Calculated properties

Task: estimate the hybrid DFT (HSE06) result for Li on Si's site in ZrSiO4 [I41/amd].
Answer: nearest-neighbor Li-O distance (charge state 0) 1.76 Å, lithium displacement from the lattice site in the 0 charge state 1.66 Å, nearest-neighbor Li-O distance (charge state -3) 1.80 Å and lithium displacement from the lattice site in the -3 charge state 0.01 Å

Task: estimate the DD-RSH-CAM result for Li at the Ge position in alpha-quartz germanium(IV) oxide.
Answer: nearest-neighbor Li-O distance (charge state +3) 1.95 Å, lithium displacement from the lattice site in the +3 charge state 2.46 Å, nearest-neighbor Li-O distance (charge state +2) 1.86 Å, lithium displacement from the lattice site in the +2 charge state 2.16 Å, nearest-neighbor Li-O distance (charge state 0) 1.74 Å and lithium displacement from the lattice site in the 0 charge state 0.12 Å